Simulation summary

tetragonal Nb₂Ni(100) slab in I4/mcm, slab thickness = 12.3 Å by MACE-MPA-0 (machine-learned potential) → surface energy 2.37 J m⁻²
rhombohedral BaCu₂Al(10-10) slab in R-3m, slab thickness = 3.7 Å by hybrid DFT (HSE06) (remark: doubtful: it includes the strain energy of another functional's geometry) → surface energy 0.99 J m⁻²
hexagonal yttrium fluoroselenide (YSeF) in P6₃/mmc, (11-20) slab, slab thickness = 9.9 Å by PET-MAD-S 1.6 (machine-learned potential) → surface energy 0.87 J m⁻²
trigonal WMoRu₆(0001) slab in P-3m1, slab thickness = 8.6 Å by r²SCAN+SOC (remark: doubtful: it includes the strain energy of another functional's geometry) → surface energy 2.64 J m⁻²